Simulation summary

crystal & system & theory & remark & result \\
\hline
amorphous Ga-Zn mixed oxide with a molar Ga-to-Zn ratio of 1:1 & 90 O atoms, quenched sample no. 5, free of defects & LAK on r2SCAN geometries & such values missed their lab check; a learned potential made the glass & mean absolute C_Q(¹⁷O) (all sites) 4.07 MHz; site-averaged magnitude of the ¹⁷O NMR quadrupolar coupling C_Q (63 sites with 3 metal atoms in the first coordination shell) 4.59 MHz; site-averaged magnitude of the ¹⁷O NMR quadrupolar coupling C_Q (27 sites with 4 metal atoms in the first coordination shell) 2.86 MHz \\
amorphous In-Ga mixed oxide with a molar In-to-Ga ratio of 3:1 & 108 O atoms, quenched sample no. 8, free of defects & r2SCAN with semicore states & such values missed their lab check; a learned potential made the glass & mean absolute C_Q(¹⁷O) (all sites) 3.33 MHz; site-averaged magnitude of the ¹⁷O NMR quadrupolar coupling C_Q (44 sites with 3 metal atoms in the first coordination shell) 4.68 MHz; site-averaged magnitude of the ¹⁷O NMR quadrupolar coupling C_Q (63 sites with 4 metal atoms in the first coordination shell) 2.36 MHz \\
amorphous 1:3:6 indium-gallium-zinc oxide & undefected & r2SCAN with semicore states & such values missed their lab check; a learned potential made the glass & average magnitude of the ¹⁷O quadrupole coupling constant C_Q (mean of 8 melt-quenched structures) 3.59 MHz; average absolute oxygen-17 quadrupole coupling constant C_Q (smallest of 8 quenched samples) 3.25 MHz; highest per-sample mean magnitude of the ¹⁷O nuclear quadrupole coupling constant C_Q across 8 quenched samples 3.85 MHz; 1σ spread of the average magnitude of the ¹⁷O nuclear quadrupole coupling constant (C_Q) over 8 quenched structures 0.21 MHz; average absolute ⁶⁷Zn quadrupole coupling constant C_Q over 8 quenched models 23.1 MHz; lowest average absolute ⁶⁷Zn quadrupole coupling constant C_Q of 8 quenched models 21.2 MHz \\
amorphous In-Zn mixed oxide with a molar In-to-Zn ratio of 1:2 & 84 O atoms, quenched sample no. 4, free of defects & LAK on r2SCAN geometries & such values missed their lab check; a learned potential made the glass & mean absolute C_Q(¹⁷O) (all sites) 2.50 MHz; site-averaged magnitude of the ¹⁷O NMR quadrupolar coupling C_Q (12 sites with 3 metal atoms in the first coordination shell) 3.64 MHz; site-averaged magnitude of the ¹⁷O NMR quadrupolar coupling C_Q (68 sites with 4 metal atoms in the first coordination shell) 2.29 MHz; site-averaged magnitude of the ¹⁷O NMR quadrupolar coupling C_Q (4 sites with 5 metal atoms in the first coordination shell) 2.55 MHz \\
amorphous In-Zn mixed oxide with a molar In-to-Zn ratio of 2:1 & 96 O atoms, quenched sample no. 6, free of defects & r2SCAN with semicore states & such values missed their lab check; a learned potential made the glass & mean absolute C_Q(¹⁷O) (all sites) 2.94 MHz; site-averaged magnitude of the ¹⁷O NMR quadrupolar coupling C_Q (20 sites with 3 metal atoms in the first coordination shell) 4.49 MHz; site-averaged magnitude of the ¹⁷O NMR quadrupolar coupling C_Q (75 sites with 4 metal atoms in the first coordination shell) 2.54 MHz \\
amorphous In-Ga mixed oxide with a molar In-to-Ga ratio of 1:2 & 108 O atoms, quenched sample no. 5, free of defects & r2SCAN with semicore states & such values missed their lab check; a learned potential made the glass & mean absolute C_Q(¹⁷O) (all sites) 4.41 MHz; site-averaged magnitude of the ¹⁷O NMR quadrupolar coupling C_Q (82 sites with 3 metal atoms in the first coordination shell) 4.92 MHz; site-averaged magnitude of the ¹⁷O NMR quadrupolar coupling C_Q (25 sites with 4 metal atoms in the first coordination shell) 2.66 MHz \\
amorphous Ga2O3 (a-Ga2O3) & 108 O atoms, quenched sample no. 6, free of defects & r2SCAN with semicore states & such values missed their lab check; a learned potential made the glass & mean absolute C_Q(¹⁷O) (all sites) 5.17 MHz; site-averaged magnitude of the ¹⁷O NMR quadrupolar coupling C_Q (4 sites with 2 metal atoms in the first coordination shell) 5.21 MHz; site-averaged magnitude of the ¹⁷O NMR quadrupolar coupling C_Q (97 sites with 3 metal atoms in the first coordination shell) 5.35 MHz; site-averaged magnitude of the ¹⁷O NMR quadrupolar coupling C_Q (7 sites with 4 metal atoms in the first coordination shell) 2.68 MHz \\